HSE06 run on trigonal Mn₂Sb₂Sr (P3̄m1, trigonal), under biaxial strain of +2% in the (0001) plane (remark: not the ground state; doubtful: it relaxed to a cell whose proportions differ from the given one's by over 8%) finished: largest on-site spin moment = 4.713 μB, E_strain = 6.946 meV per atom, average in-plane stress (tensile positive) = 1.811 GPa
PBEsol run on HfCuAl (P-6m2) finished: electronic density of states near the Fermi level (within about 0.2 eV) = 0.574 states/eV per atom, G_VRH = 78.61 GPa, Hill-averaged Young's modulus = 197.1 GPa, stiffness matrix element C11 = 245.9 GPa, stiffness matrix element C12 = 75.78 GPa, stiffness matrix element C13 = 96.52 GPa
WC run on sinoite (N₂OSi₂), +1.6% (100) biaxial strain, out-of-plane dimension fixed finished: calculated energy gap = 4.96 eV
r2SCAN run on orthorhombic Co₂N (Pnnm, orthorhombic) finished: longest N bond length in the first coordination shell = 1.880 angstrom